| Formula | Symmetry | Theory | Mean Bader charge (La) [e] | Mean Bader charge (Sb) [e] | Mean Bader charge (O) [e] |
|---|---|---|---|---|---|
| La3SbO7 | Cmcm | r2SCAN | 2.16 | 3.04 | -1.36 |